Q: What does r²SCAN give for Be on Ga's site next to S on N's site in wurtzite GaN (P63mc) (charge 0, Cs symmetry, local vibrational mode: the 4th highest of 5, mostly of atoms other than the defect's Be, in a phonon gap)?
A: The fraction of the mode's kinetic energy on one S atom 2.14 Å from the defect Be atom is 0.73, the fraction of the mode's kinetic energy on a nearby Ga atom (larger contribution of 2 such atoms) is 0.10 and the normalised kinetic energy distribution (KED) weight of the Ga atom contributing less to the mode out of 2 nearby is 0.10.

Q: What does r²SCAN give for O on P's site next to P on In's site in zinc-blende InP (F-43m) (charge +1, C3v symmetry, local vibrational mode: the 7th highest of 7 found about its light atoms, 2-fold degenerate, in a phonon gap) (remark: further local modes may be missing)?
A: The fraction of the mode's kinetic energy localized on the defect's P atom is 0.25, the mode kinetic energy fraction on the largest contributor of the 3 P neighbors 2.27 Å from the defect's P is 0.09, the E_kin(atom)/E_kin(mode) for P at 2.27 Å from the defect P (rank 2 of 3 such atoms, largest share first) is 0.09, the 3rd largest fractional contribution to the kinetic energy of the mode among the 3 phosphorus atoms 2.27 Å from the defect's phosphorus atom is 0.08, the largest single-atom fractional contribution to the kinetic energy of the mode among 3 nearby indium atoms is 0.04 and the fraction of the mode's kinetic energy on a nearby In atom (2nd largest contribution among 3 such atoms) is 0.04.

Q: What does r²SCAN give for a complex of substitutional nitrogen and substitutional aluminum in germanium-I (at the measured lattice, charge 0, C3v symmetry, local vibrational mode: the highest of 4, shared by the defect's N and Al)?
A: The fraction of the mode's kinetic energy localized on the defect's N atom is 0.81, the fraction of the mode's kinetic energy localized on the defect's Al atom is 0.17 and the angle between ⟨111⟩ and the displacement of the defect N atom is 0 °.

Q: What does r²SCAN give for a complex of the hydrogen interstitial and an aluminum substitutional on lanthanum in A-lanthana (charge +1, C1 but nearly Cs symmetry, local vibrational mode: the 4th highest of 7)?
A: The fraction of the mode's kinetic energy localized on the defect's Al atom is 0.40, the fraction of the mode's kinetic energy on one O atom 1.79 Å from the defect Al atom is 0.25, the fraction of the mode's kinetic energy on one O atom 1.80 Å from the defect Al atom is 0.19, the fraction of the mode's kinetic energy localized on the defect's H atom is 0.10 and the inclination to the c axis of the motion of the aluminum atom in the defect is 82 °.